First-principles data

Experiment gives BiFeO3 (perovskite) a saturation moment per atom of 0.01 μB (in a saturating field, 5 K, weak ferromagnetism of canted antiferromagnet, epitaxial film, SQUID magnetometry). When BiFeO3 (R-3c, No. 167) is calculated with MS-PBEl, the total magnetic moment per atom is 0.99 μB per atom.
We ran hybrid DFT (HSE06) on FrRuF6 (R-3m, No. 166) and found that its total magnetic moment per atom is 0.38 μB per atom.
We ran DFT (r2SCAN) on Pd2NiAu (10-10) (R-3m, No. 166) (d_slab = 4.8 Å) and found that its total magnetic moment per atom is 0.37 μB per atom.
We ran DFT (r2SCAN) on the (110) surface of WMo2Co2 (I4mm) (8.8 Å film) and found that its total magnetic moment per atom is 0.35 μB per atom.
We ran hybrid DFT (HSE06) on a (100)-oriented film of Ta6Ru5Rh (thickness ≈ 12 Å, indexed as {110} in the underlying tetragonal cell, Fe substituted for the outermost Ru) and found that its total magnetic moment per atom is 0.27 μB per atom.
We ran hybrid DFT (HSE06) on the (11-20) surface of MnPtGe (P-6m2) (10.6 Å film) and found that its total magnetic moment per atom is 1.41 μB per atom.
We ran DFT-PBEsol on FeZn (110) (P4/mmm, No. 123) (d_slab = 7.1 Å) and found that its total magnetic moment per atom is 1.13 μB per atom.
We ran DFT (LDA) on a (010) film of RbCo3O6 (about 13 Å thick (on the ordered crystal's own axes), with Ir for the outermost Co) and found that its total magnetic moment per atom is 0.18 μB per atom.
We ran r2SCAN+rVV10 on V4MnAl (110) (P4/mmm, No. 123) (d_slab = 6.3 Å) (remark: doubtful) and found that its total magnetic moment per atom is 0.40 μB per atom.
When double perovskite La2FeCoO6 (11-20) (R-3, No. 148) (d_slab = 10.9 Å) is calculated with hybrid DFT (HSE06), the total magnetic moment per atom is 0.60 μB per atom.
When UGeTe (100) (I4/mmm, No. 139) (d_slab = 4.1 Å) is calculated with DFT-PBEsol, the total magnetic moment per atom is 0.67 μB per atom.
When Fe (111) (Fm-3m, No. 225) (d_slab = 7.9 Å) is calculated with rMS-RPBEl (remark: doubtful), the total magnetic moment per atom is 2.81 μB per atom.
When Li3OsO4 (C2/m, No. 12) is calculated with r2SCAN-L (remark: not the ground state), the total magnetic moment per atom is 0.29 μB per atom.
When Co6Pd2Ni (C2/m, No. 12) is calculated with vdW-DF2, the total magnetic moment per atom is 1.23 μB per atom.
When an isolated sheet of MnNi2S6 (C2/m, No. 12) (thickness of 2 layers) is calculated with DFT (LDA), the total magnetic moment per atom is 0.32 μB per atom.
We ran PBEsol+SOC on Co2Ni (I41/amd, No. 141) and found that its total magnetic moment per atom is 1.30 μB per atom.
When a sheet of MnNiS4 (C2/m) (2 layers) is calculated with DFT (LDA), the total magnetic moment per atom is 0.42 μB per atom.
When inverse Heusler Fe2CoSi (110) (d_slab = 3.9 Å) is calculated with HISS, the total magnetic moment per atom is 2.00 μB per atom.
We ran DFT-PBEsol on MnAu3 (100) (I4/mmm, No. 139) (d_slab = 4.0 Å) and found that its total magnetic moment per atom is 1.12 μB per atom.
We ran hybrid DFT (HSE06) on Hf5MnFe4 (110) (P4/mmm, No. 123) (d_slab = 8.8 Å) and found that its total magnetic moment per atom is 0.68 μB per atom.
When the (110) surface of NpTe (Fm-3m) (10.8 Å film) is calculated with DFT-PBEsol, the total magnetic moment per atom is 2.31 μB per atom.
We ran DFT (r2SCAN) on tetragonal double perovskite Ba2HoTaO6 and found that its total magnetic moment per atom is 0.40 μB per atom.
We ran DFT-PBEsol on FeRhNi2 (100) (I4/mmm, No. 139) (d_slab = 3.6 Å) and found that its total magnetic moment per atom is 1.35 μB per atom.
We ran DFT (r2SCAN) on AgFeO2 (001) (C2/c, No. 15) (d_slab = 9.9 Å) and found that its total magnetic moment per atom is 1.15 μB per atom.
When Tl2MnSnTe4 (100) (I-42m, No. 121) (d_slab = 12.6 Å) is calculated with DFT (r2SCAN) (remark: not the ground state), the total magnetic moment per atom is 0.62 μB per atom.
We ran DFT-PBEsol on Co3GaIn3 (R-3m, No. 166) and found that its total magnetic moment per atom is 0.16 μB per atom.
When a sheet of PtSnV2Se8 (C2/m) (1 layer) is calculated with r2SCAN+D3(BJ), the total magnetic moment per atom is 0.17 μB per atom.
We ran DFT (r2SCAN) on Ni4Al (100) (Imma, No. 74) (d_slab = 7.6 Å) and found that its total magnetic moment per atom is 0.36 μB per atom.
We ran hybrid DFT (HSE06) on Mn2CrGeN (100) (I4/mcm, No. 140) (d_slab = 5.2 Å) and found that its total magnetic moment per atom is 1.72 μB per atom.
We ran DFT-PBEsol on a (010) film of TiSiO4 (about 9 Å thick (on the ordered crystal's own axes), with Se for the outermost O) and found that its total magnetic moment per atom is 0.04 μB per atom.
When Co3AuN (Pm-3m) is calculated with DFT (r2SCAN), the total magnetic moment per atom is 1.01 μB per atom.
When SmRh2Ge2 (100) (I4/mmm, No. 139) (d_slab = 4.1 Å) is calculated with hybrid DFT (HSE06), the total magnetic moment per atom is 1.18 μB per atom.